We ran r2SCAN on SrAs2Se3S (P1, No. 1) and found that its ρ is 4.151 g cm⁻³, its ⟨d_NN⟩ is 2.418 Å, its a-axis length is 5.776 Å, its b-axis length is 6.132 Å, its unit-cell parameter c is 6.267 Å and its nearest-neighbor distance averaged over S atoms is 2.193 Å.
We ran r2SCAN on Co4V2SiGe3 (Amm2) and found that its ρ is 7.169 g cm⁻³, its ⟨d_NN⟩ is 2.340 Å, its a-axis length is 5.222 Å, its b-axis length is 5.211 Å, its unit-cell parameter c is 9.934 Å and its mean bond length at the Si site for 5-fold coordination is 2.228 Å.
When ordered CdTe0.5Se0.5 (P-4m2, No. 115) is calculated with r2SCAN, the ρ is 5.599 g cm⁻³, the ⟨d_NN⟩ is 2.718 Å, the mean bond length at the Se site for 4-fold coordination is 2.686 Å and the mean bond length at the Te site for 4-fold coordination is 2.815 Å.
When ZrTiTa2Sn2Te12 (P1) is calculated with rVV10, the ρ is 6.716 g cm⁻³, the ⟨d_NN⟩ is 2.841 Å, the a-axis length is 7.621 Å, the b-axis length is 7.633 Å, the unit-cell parameter c is 11.12 Å and the mean bond length at the Zr site for 6-fold coordination is 2.918 Å.
When IrLu2La4Te2 (Amm2, No. 38) is calculated with PBEsol, the ρ is 9.046 g cm⁻³, the ⟨d_NN⟩ is 3.075 Å, the a-axis length is 3.891 Å, the b-axis length is 14.91 Å, the unit-cell parameter c is 8.559 Å and the mean bond length at the La site for 2-fold coordination is 2.988 Å.
When SrCaPd2Ag2 (Imm2) is calculated with r2SCAN, the ρ is 7.347 g cm⁻³, the ⟨d_NN⟩ is 2.943 Å, the mean bond length at the Ca site for 16-fold coordination is 3.334 Å and the mean bond length at the Sr site for 16-fold coordination is 3.335 Å.
We ran PBEsol on Al5Sc3Y16O36 (P1, No. 1) and found that its ρ is 4.551 g cm⁻³, its ⟨d_NN⟩ is 1.986 Å, its a-axis length is 7.287 Å, its b-axis length is 10.55 Å, its unit-cell parameter c is 11.32 Å and its mean bond length at the Al site for 4-fold coordination is 1.763 Å.
We ran r2SCAN on NbBC (P-6m2, No. 187) and found that its ρ is 6.918 g cm⁻³, its ⟨d_NN⟩ is 1.859 Å, its a-axis length is 2.865 Å, its unit-cell parameter c is 15.63 Å, its mean bond length at the B site for 3-fold coordination is 1.684 Å and its mean bond length at the C site for 3-fold coordination is 1.684 Å.
We ran r2SCAN on Ga6PtNi3La (Amm2, No. 38) and found that its ρ is 9.011 g cm⁻³, its ⟨d_NN⟩ is 2.517 Å, its a-axis length is 3.983 Å, its b-axis length is 7.052 Å, its unit-cell parameter c is 12.18 Å and its mean bond length at the Pt site for 8-fold coordination is 2.612 Å.
When Cu4LiNi7 (Pmm2, No. 25) is calculated with r2SCAN, the ρ is 8.586 g cm⁻³, the ⟨d_NN⟩ is 2.438 Å, the a-axis length is 2.468 Å, the b-axis length is 7.467 Å, the unit-cell parameter c is 7.051 Å and the mean bond length at the Cu site for 12-fold coordination is 2.497 Å.
We ran r2SCAN on CdMg3Na2Cs2Sb4 (Cm, No. 8) and found that its ρ is 4.183 g cm⁻³, its ⟨d_NN⟩ is 3.108 Å, its a-axis length is 20.50 Å, its b-axis length is 4.918 Å, its unit-cell parameter c is 8.517 Å and its lattice angle β of the conventional cell is 114.5 degrees.
We ran r2SCAN+rVV10 on Ge2O3 (R-3, No. 148) and found that its ρ is 4.881 g cm⁻³, its ⟨d_NN⟩ is 1.904 Å, its a-axis length is 4.845 Å, its unit-cell parameter c is 19.41 Å and its mean bond length at the Ge site for 3-fold coordination is 1.929 Å.
When GaAl5IrCa (P4mm, No. 99) is calculated with r2SCAN, the ρ is 4.816 g cm⁻³, the ⟨d_NN⟩ is 2.590 Å, the a-axis length is 4.204 Å, the unit-cell parameter c is 8.526 Å, the mean bond length at the Ga site for 5-fold coordination is 2.606 Å and the mean bond length at the Al site for 5-fold coordination is 2.634 Å.
We ran PBEsol on PdCu7Co (Imm2, No. 44) and found that its ρ is 9.658 g cm⁻³, its ⟨d_NN⟩ is 2.489 Å, its a-axis length is 3.606 Å, its b-axis length is 7.622 Å, its unit-cell parameter c is 7.634 Å and its mean bond length at the Pd site for 12-fold coordination is 2.577 Å.
We ran r2SCAN on La10N2O4Se7S (Cm) and found that its ρ is 6.045 g cm⁻³, its ⟨d_NN⟩ is 2.613 Å, its a-axis length is 16.22 Å, its b-axis length is 4.151 Å, its unit-cell parameter c is 17.20 Å and its lattice angle β of the conventional cell is 101.4 degrees.
When HfBi2Cu2O4S2 (Fmmm, No. 69) is calculated with r2SCAN, the ρ is 8.917 g cm⁻³, the ⟨d_NN⟩ is 2.297 Å and the mean bond length at the S site for 4-fold coordination is 2.386 Å.